Calculated properties

At the LDA level, CaAg2TeSe4 in Imma shows a near-Fermi-level density of states (DOS, window half-width ≈ 0.4 eV) of 0.455 states/eV per atom.
According to r2SCAN, Ta2Mn3Ge in R-3m has a near-Fermi-level density of states (DOS, window half-width ≈ 0.4 eV) of 0.713 states/eV per atom, a spin polarization P close to the Fermi level of 5.74 % and a largest on-site spin moment of 2.058 μ_B.
According to HSE06, Ni substituting for Au in Au2Cu in I4/mmm (1 in 18) (remark: doubtful: the cells may differ in a second way, such as a distortion that only some of them made, so their differences needn't come from the stated change) has a near-Fermi-level density of states (DOS, window half-width ≈ 0.4 eV) of 0.217 states/eV per atom.
According to r2SCAN, V2GaC in R3m has a near-Fermi-level density of states (DOS, window half-width ≈ 0.4 eV) of 0.523 states/eV per atom.
At the r2SCAN+rVV10 level, Zr3Zn3N in Fd-3m shows a near-Fermi-level density of states (DOS, window half-width ≈ 0.4 eV) of 0.596 states/eV per atom.
According to HSE06, substitutional Co on the Ru site (Co_Ru) in MgRu2B2 in P4/mbm (1 in every 12 substituted) has a near-Fermi-level density of states (DOS, window half-width ≈ 0.4 eV) of 0.202 states/eV per atom.
According to HSE06, Ti3SiGe2 in P63/mmc has a near-Fermi-level density of states (DOS, window half-width ≈ 0.4 eV) of 0.242 states/eV per atom.
At the vdW-DF2 level, ordered Ba1.5Ca0.5LaN2 in Pm shows a near-Fermi-level density of states (DOS, window half-width ≈ 0.4 eV) of 0.329 states/eV per atom and a mixing energy relative to Ca2LaN2 and Ba2LaN2 in the R-3m structure of 6.886 meV/atom.
According to r2SCAN+D3(BJ), substitutional Ga on the Si site (Ga_Si) (site 2 of 3) in SiC in C2 (1 in every 15 substituted) has a near-Fermi-level density of states (DOS, window half-width ≈ 0.4 eV) of 0.141 states/eV per atom.
At the PBEsol level, substitutional As on the N site (As_N) (next to 3 Hf and 3 Sc) in Sc5Hf3N8 in R-3m (1 in every 16 substituted) shows a near-Fermi-level density of states (DOS, window half-width ≈ 0.4 eV) of 0.213 states/eV per atom.
At the LDA level, a neutral Si monovacancy (V_Si) (site 4 of 11) in Ge4Si11C in Cm (32 atoms/cell) shows a near-Fermi-level density of states (DOS, window half-width ≈ 0.4 eV) of 0.171 states/eV per atom.
At the r2SCAN-L level, Ca3Cu2 in P4/mbm shows a near-Fermi-level density of states (DOS, window half-width ≈ 0.4 eV) of 0.677 states/eV per atom.